crystal & symmetry & functional & shear modulus (Hill average) [GPa] & Young's modulus (Hill average) [GPa] & elastic constant C11 [GPa] & elastic constant C12 [GPa] & elastic constant C13 [GPa] & elastic constant C33 [GPa] \\
\hline
tetragonal Ta$_2$MoIr intermetallic & P4/mmm, tetragonal & PET-OMat-S (machine-learned potential) & 75.21 & 204.3 & 318.1 & 229.6 & 174.9 & 367.6 \\